Computed values

HfPt2(100) surface (I4/mmm, #139), 8.6 Å slab; HSE06; D(E) averaged from about 0.2 eV below to about 0.2 eV above EF: 0.351 states/eV per atom
S2Sb (C2/m, #12); HSE06+D3; mean atomic volume: 24.3 Å^3/atom
CrHf2In(110) surface (P4/mmm, #123), 9.2 Å slab; TASK; D(E) averaged from about 0.2 eV below to about 0.2 eV above EF: 1.068 states/eV per atom
YAgS2 (P2/m), (100) surface, 6.5 Å film; PBEsol; VBM depth below vacuum: 5.04 eV
Fe2Pt3Al (Cmmm), (010) surface, 5.8 Å film; HSE06; D(E) averaged from about 0.2 eV below to about 0.2 eV above EF: 0.283 states/eV per atom; spin polarization near the Fermi level: -37.55 %; largest atomic spin magnetic moment: 3.528 Bohr magnetons
WIr (P4/mmm), (110) surface, 7.8 Å film; GAM; work function: 4.68 eV
C5Hf3NbV, (010) slab, approximately 9 Å thick, indexed in the unit cell of the ordered structure; HSE06; work function: 3.76 eV
Ta2CrS6 (C2/m), neutral Ta vacancy, 36-atom cell; PBEsol (remark: doubtful: the average over energy may be far from the value at the Fermi level itself, and can even change the other way); D(E) averaged from about 0.4 eV below to about 0.4 eV above EF: 0.216 states/eV per atom; spin polarization near the Fermi level: 42.07 %
B2Ba2MnO6(010) surface (C2/m, #12), 8.0 Å slab; HISS (remark: not the ground state); theoretical band gap Eg: 4.29 eV
Al4NiPtRu2 (R-3m, #166); PET-OMat-S (machine-learned potential); mean atomic volume: 13.3 Å^3/atom
Ge6Hf5Mo5 (P321, #150), neutral V_{Mo} center (13-fold site), 32-atom cell, chemical potentials of the pure elements; PET-MAD-S 1.6 (machine-learned potential); defect formation enthalpy ΔHf: 1.33 eV
AlGaIn6N8 (P3m1, #156); r2SCAN; a-axis lattice constant: 6.886 Å; unit cell dimension c: 5.578 Å
Au5CuBi4, (110) film, about 12 Å thick, with As for the outermost Bi; r2SCAN; work function: 4.72 eV
Mg5Pd4Sn (P4/mmm), (110) surface, 4.4 Å film; PBEsol; D(E) averaged from about 0.2 eV below to about 0.2 eV above EF: 0.361 states/eV per atom
HgSeTeZn(100) surface (Pmn21, #31), 8.5 Å slab; LDA; surface energy γ: 0.29 J/m2
VWBC (Pm); PET-OMAD-S (machine-learned potential); mean atomic volume: 9.2 Å^3/atom
LaPd2Zr(110) surface (P4/mmm, #123), 4.7 Å slab; AM05 (remark: doubtful: it includes the strain energy of another functional's geometry); surface energy γ: 1.18 J/m2
K2S2O5 (P21/m), H substituting for O (site 1 of 3), 1 in 20; vdW-DF-C09; total magnetization of the cell: 1 Bohr magnetons; largest atomic spin magnetic moment: 0.522 Bohr magnetons
Cs3H6Ir(110) surface (Fm-3m, #225), 6.3 Å slab; HSE06; surface energy γ: 0.23 J/m2
B3 BeTe, Ru_{Be} center, 1 of 27 replaced; PBEsol (remark: doubtful); total magnetization of the cell: 0.250 Bohr magnetons; largest atomic spin magnetic moment: 0.132 Bohr magnetons
HfPdNiAl (P-3m1), neutral Pd-on-Hf antisite, 32-atom cell, from the pure elements; PBEsol; defect formation enthalpy ΔHf: 1.80 eV
Pt2ScSrZn(100) surface (I-4m2, #119), 10.4 Å slab; optB86b-vdW (remark: doubtful: it includes the strain energy of another functional's geometry); surface energy γ: 1.23 J/m2
Al3Cu4 (R-3, #148), neutral Cu_{Al} center, 28-atom host supercell; rev-vdW-DF2; D(E) averaged from about 0.4 eV below to about 0.4 eV above EF: 0.190 states/eV per atom
Au5Ca6Pd(010) surface (Cmmm, #65), 15.1 Å slab; r2SCAN+SOC; D(E) averaged from about 0.2 eV below to about 0.2 eV above EF: 0.598 states/eV per atom
AgCeGe, (11-20) slab, about 9 Å thick, with neodymium in place of the outermost cerium; PBEsol; work function: 3.65 eV
Al4Ni3Ru(110) surface (P4/mmm, #123), 4.2 Å slab; N12; D(E) averaged from about 0.2 eV below to about 0.2 eV above EF: 0.673 states/eV per atom
CuHfPd (P4/nmm, #129), neutral Pd_{Hf} center, 24-atom cell, chemical potentials of the pure elements; PBEsol; defect formation enthalpy ΔHf: 1.76 eV
CsRb3Cd2Sn2 (Pm), neutral Rb vacancy (site 1 of 3), 32-atom cell; B1WC; largest atomic spin magnetic moment: 0.138 Bohr magnetons
CdGeN2(110) surface (I-42d, #122), 6.9 Å slab; HSE06; CBM depth below vacuum: 4.12 eV
As2CaGa2O7 (R32, #155); DD-r2SCANH; theoretical band gap Eg: 6.69 eV
Rh4Ru (R-3m, #166); PET-OMat-S (machine-learned potential); mean atomic volume: 14.0 Å^3/atom
HgZnS2 (P-4m2), Cl substituting for S, 1 in 16; PET-MAD-S 1.6 (machine-learned potential); energy of substitution: -0.27 eV